Calculated properties

Formula	Space group	Method	Result
CuVF₅	C2/c	r²SCAN	ΔEf -2.7 eV/atom
CaLa₂Al₂O₇	I4/mmm	HSE06	calculated direct gap Eg^dir 4.72 eV; calculated SOC-corrected band gap 4.30 eV; ρ 5.70 g/cm3; ΔE vs. competing phases 46 meV/atom
Sr₂YIrO₆	P2₁/c	r²SCAN	ΔEf -2.6 eV/atom
LiZr₄C₄O	I4/mmm	r²SCAN	calculated band gap 0.0 eV
KSrTiTaO6	P4mm	HSE06	calculated direct gap Eg^dir 3.52 eV; calculated SOC-corrected band gap 3.00 eV
Mg₂Rh₃Be	Cmmm	r²SCAN	ΔEf -0.5 eV/atom
beta-magnesium molybdate	-	r2SCAN+U	ρ 3.81 g/cm3; ΔE vs. competing phases -45 meV/atom
CdBeS₂	I-42d	r2SCAN+rVV10	net magnetic moment μ 0.0 μB/atom